Computed values

Formula; Space group; Case; Functional; Remark; Distance from the As atom to its nearest neighbour, Se (charge -2) [Å]; Displacement of the As atom from the lattice site (charge -2) [Å]
2H-MoSe₂; P6₃/mmc; point defect As_Mo; HSE06; this charge state isn't settled; 2.52; 0.53